Compound  Case  Functional  Remark  Result
reaction Ru(Me-amd)(CO)2* → Ru(Me-amd)(CO)* + CO* on Ru(10-11)  Me-amd: N,N'-dimethylacetamidinate  harmonic transition-state theory on rev-vdW-DF2  this method missed its lab check on barriers  log10 of the forward rate coefficient in s⁻¹ at 200 °C 9.1; log10 of the forward rate coefficient in s⁻¹ at 300 °C 9.9; log10 of the forward rate coefficient in s⁻¹ at 400 °C 10.4
surface reaction O2(ad) → 2 O(ad) on Ir(111) with coadsorbed CH2CHCH2 (1.9 nm⁻²)  1.03 nm² surface supercell  harmonic transition-state theory on optB88-vdW//rev-vdW-DF2  the same calculation in rev-vdW-DF2 missed its lab check on clean surfaces' barriers  log10 of the forward rate coefficient in s⁻¹ at 200 °C 12.5; log10 of the forward rate coefficient in s⁻¹ at 300 °C 12.6; log10 of the forward rate coefficient in s⁻¹ at 400 °C 12.6; log10 of the reverse rate constant in s⁻¹ at 300 °C, per site at unit coverages -6.5
cleavage of chlorine from surface-bound SiCl3I, with SiCl2I and Cl both staying adsorbed, on CoSi2(111) terminated by silicon  -  harmonic transition-state theory on RPBE//rev-vdW-DF2  the reactant is unbound in this method, so this means little  log10 of the forward rate coefficient in s⁻¹ at 200 °C -1.0; log10 of the forward rate coefficient in s⁻¹ at 300 °C 1.5; log10 of the forward rate coefficient in s⁻¹ at 400 °C 3.3
dissociation of SiHOC(CF3)(CHC(CF3)(O))* into hfac* and SiH* on the Cu(111) surface  hfac: hexafluoroacetylacetonate  harmonic transition-state theory on r²SCAN+rVV10//rev-vdW-DF2  the same calculation in rev-vdW-DF2 missed its lab check on barriers  log10 of the forward rate coefficient in s⁻¹ at 200 °C 5.7; log10 of the forward rate coefficient in s⁻¹ at 300 °C 7.1; log10 of the forward rate coefficient in s⁻¹ at 400 °C 8.1; log10 of the reverse rate constant in s⁻¹ at 300 °C, per site at unit coverages 10.2
the reaction Ta(CH3)2(NH2)Cl2* → Ta(CH3)2(NH)Cl2* + H* on N-terminated ε-TaN(10-11)  -  harmonic transition-state theory on rev-vdW-DF2  this method missed its lab check on barriers; a reactant or product has no intact minimum  log10 of the forward rate coefficient in s⁻¹ at 200 °C 3.9; log10 of the forward rate coefficient in s⁻¹ at 300 °C 5.7; log10 of the forward rate coefficient in s⁻¹ at 400 °C 7.0
cleavage of hydrogen from surface-bound HN(CH3)2, with N(CH3)2 and H both staying adsorbed, on NbSi2(10-12) terminated by silicon  -  harmonic transition-state theory on optB88-vdW//rev-vdW-DF2  the same calculation in rev-vdW-DF2 missed its lab check on barriers  log10 of the forward rate coefficient in s⁻¹ at 200 °C 5.4; log10 of the forward rate coefficient in s⁻¹ at 300 °C 6.7; log10 of the forward rate coefficient in s⁻¹ at 400 °C 7.6; log10 of the reverse rate constant in s⁻¹ at 300 °C, per site at unit coverages 1.2; log10 of the reaction probability per incident gas molecule at 300 °C -0.6
cleavage of chlorine from surface-bound SiCl2, with SiCl and Cl both staying adsorbed, on Mo3Si(110) terminated by silicon  -  harmonic transition-state theory on rev-vdW-DF2  this method missed its lab check on barriers  log10 of the forward rate coefficient in s⁻¹ at 200 °C 8.3; log10 of the forward rate coefficient in s⁻¹ at 300 °C 9.1; log10 of the forward rate coefficient in s⁻¹ at 400 °C 9.6; log10 of the reverse rate constant in s⁻¹ at 300 °C, per site at unit coverages 8.8; log10 of the reaction probability per incident gas molecule at 300 °C 0.0
reaction Ni(CH3N(CH3)CH2C(CH3)O)(dmap)* → Ni(dmap)* + CH3N(CH3)CH2C(CH3)O* on Al/Ni-terminated NiAl(110)  dmap: 1-dimethylamino-2-propoxide  harmonic transition-state theory on rev-vdW-DF2  this method missed its lab check on barriers; close to its periodic image, so may depend on the cell's size; no saddle was found on the path  log10 of the forward rate coefficient in s⁻¹ at 200 °C 10.3; log10 of the forward rate coefficient in s⁻¹ at 300 °C 11.0; log10 of the forward rate coefficient in s⁻¹ at 400 °C 11.4; log10 of the reverse rate constant in s⁻¹ at 300 °C, per site at unit coverages 8.4
reaction Al(N(CH3)2)2(iPr-amd)* → Al(N(CH3)2)2* + iPr-amd* on Al-terminated θ-CuAl2(001)  iPr-amd: N,N'-diisopropylacetamidinate  harmonic transition-state theory on optB88-vdW//rev-vdW-DF2  the same calculation in rev-vdW-DF2 missed its lab check on barriers; the surface itself rearranges; a much lower path may exist; DFT didn't follow the whole path  log10 of the forward rate coefficient in s⁻¹ at 200 °C -9.0; log10 of the forward rate coefficient in s⁻¹ at 300 °C -5.1; log10 of the forward rate coefficient in s⁻¹ at 400 °C -2.3; log10 of the reverse rate constant in s⁻¹ at 300 °C, per site at unit coverages -8.6; log10 of the reaction probability per incident gas molecule at 300 °C -7.7
*Si(CH3)2(OC(CH3)(CHC(CH3)(O))) → *acac + *Si(CH3)2 step on cobalt (0001)  acac: acetylacetonate  harmonic transition-state theory on r²SCAN+rVV10//rev-vdW-DF2  the same calculation in rev-vdW-DF2 missed its lab check on barriers; its magnetic state may differ from rev-vdW-DF2's  log10 of the forward rate coefficient in s⁻¹ at 200 °C 3.1; log10 of the forward rate coefficient in s⁻¹ at 300 °C 5.0; log10 of the forward rate coefficient in s⁻¹ at 400 °C 6.2; log10 of the reverse rate constant in s⁻¹ at 300 °C, per site at unit coverages 5.1
dissociation of adsorbed CH3CCHCCH2 into adsorbed CH3CCHCCH and H on the Ni/Si-terminated NiSi(111) surface  -  harmonic transition-state theory on optB88-vdW//rev-vdW-DF2  the same calculation in rev-vdW-DF2 missed its lab check on barriers  log10 of the forward rate coefficient in s⁻¹ at 200 °C 4.5; log10 of the forward rate coefficient in s⁻¹ at 300 °C 6.1; log10 of the forward rate coefficient in s⁻¹ at 400 °C 7.3; log10 of the reverse rate constant in s⁻¹ at 300 °C, per site at unit coverages 3.3
formation of cyclo[CH2CH2CH2CH2CH]* and H* from cyclo[CH2CH2CH2CH2CH2]* on the Rh(111) facet  -  harmonic transition-state theory on RPBE//rev-vdW-DF2  the reactant is unbound in this method, so this means little  log10 of the forward rate coefficient in s⁻¹ at 200 °C 5.4; log10 of the forward rate coefficient in s⁻¹ at 300 °C 6.6; log10 of the forward rate coefficient in s⁻¹ at 400 °C 7.5